DFT-PBEsol run on K3Na2AuO2Te in #115, biaxially strained by -2% in the (001) plane finished: volume = 25.6 Å³/atom
PET-OMat-S (machine-learned potential) run on TlRhSe2 in #166 finished: bulk modulus = 46 GPa
rev-vdW-DF2 run on GeSn3 in #59 (remark: doubtful: it includes the strain energy of another functional's geometry) finished: formation energy = 0.03 eV/atom
hybrid DFT (HSE06) run on Fe4Pt4Ni in #139, at p = 4 GPa finished: magnetic moment = 1.73 μB/atom
DFT-PBEsol run on CoNiAl5 in #160 finished: volume = 13.8 Å³/atom
LAK run on SrVF6 in Fm-3m (remark: doubtful: it includes the strain energy of another functional's geometry) finished: formation energy = -3.62 eV/atom
PBEsol+SOC run on LaMnP2 in #166 finished: magnetic moment = 0.64 μB/atom
PET-OMat-S (machine-learned potential) run on Pb4HgS3Se2 in I4mm finished: volume = 27.3 Å³/atom
PBEsol+DMFT run on Pt4Ni5 in I4/mmm, +1.6% biaxial strain in the (001) plane finished: largest lasting moment of a d shell in the paramagnet = 0.380 μB, largest instantaneous moment of a d shell = 1.063 μB, mass enhancement of the quasiparticles = 1.785
revTPSS run on Si5C in #10, -2.25% biaxial strain parallel to (001), zero out-of-plane strain finished: calculated band gap = 0.00 eV
hybrid DFT (HSE06) run on KS in P-62m finished: calculated band gap = 2.62 eV
RPA@PBEsol run on Cr6CoNi in #187 (remark: doubtful: it includes the strain energy of another functional's geometry) finished: formation energy = 0.27 eV/atom
TASK run on RbMnBiCl6 in #149 finished: largest spin moment on one atom = 4.620 μB
PET-MAD-S 1.6 (machine-learned potential) run on Hf10Si6C in P-31m finished: volume = 17.2 Å³/atom
HSE06+D3(BJ) run on C8H7BrO2 in #2, biaxially strained by -1% in the (001) plane finished: calculated smallest direct gap = 3.345 eV
r2SCAN+SOC run on LaPtSnSi in #63 finished: density of states within about 0.2 eV of the Fermi level = 0.330 states/eV per atom
hybrid DFT (HSE06) run on Pb7SnSe8 in #225 finished: calculated smallest direct gap = 0.355 eV
HSE06+D3(BJ) run on GeI3F in Pnma, at 4.5 GPa finished: calculated band gap = 2.50 eV
DFT (r2SCAN) run on Hf5RhIr4 in #123 finished: volume = 17.2 Å³/atom
DFT (r2SCAN) run on Cu4Zn3 in #71 finished: formation energy = -0.09 eV/atom
hybrid DFT (HSE06) run on KNa2AsO4 in I-42m finished: volume = 15.3 Å³/atom
hybrid DFT (HSE06) run on LaAlS3 in R-3c finished: lattice constant a = 6.745 Å, lattice constant c = 15.45 Å, density = 4.290 g/cm³, mean distance to the nearest neighbour = 2.483 Å
r2SCAN+rVV10 run on Sn2ZnO3 in #11 finished: formation energy = -1.36 eV/atom
OFR2 run on permingeatite (Cu3SbSe4) finished: density of states within about 0.2 eV of the Fermi level = 0.323 states/eV per atom
DFT (r2SCAN) run on Hf3GeN in #63, biaxially strained by -0.8% in the (100) plane finished: longest distance from N to its first shell of neighbours = 2.286 Å, strain normal to the (100) plane = 0.757 %
DFT (r2SCAN) run on TiFe2Si3 in Cmmm finished: volume = 13.9 Å³/atom
DFT (r2SCAN) run on Ge4Sn4S2Te5Se in P2/m, +1.5% biaxial strain in the (001) plane finished: strain normal to the (001) plane = -1.333 %
DFT (LDA) run on Mg2Ge2Se3Te3 in Cm, +1% biaxial strain in the (001) plane finished: density of states within about 0.2 eV of the Fermi level = 0.151 states/eV per atom
HSE06+D3 run on C4H7BrClNS2 in #9, at p = 1 GPa finished: volume = 12.4 Å³/atom
DFT (r2SCAN) run on BaSrAg2Au2Sn2Se8 in #3, biaxially strained by +1% in the (001) plane finished: calculated smallest direct gap = 0.517 eV
DFT (r2SCAN) run on Sr8SnPbO12 in #148, uniaxial strain ∥ [11-20]: -1% finished: median energy of the optical transitions = 8.725 eV, energy relative to the unstrained cell = 0.613 meV/atom, uniaxial stress, positive in tension = -1.075 GPa
DD-r2SCANH run on RbNa2MnO4 in #82 finished: largest spin moment on one atom = 1.948 μB